Br on O's site in bixbyite In2O3 (Ia-3) (net spin 1 μB at charge +2 and 0 μB at charge +1) was studied in DD-r2SCAN (remark: from an extrapolated curve; such barriers missed their lab check, and real ones can be far lower), where its activation barrier for capture of an electron at charge +2, Marcus model equals 0.43 eV.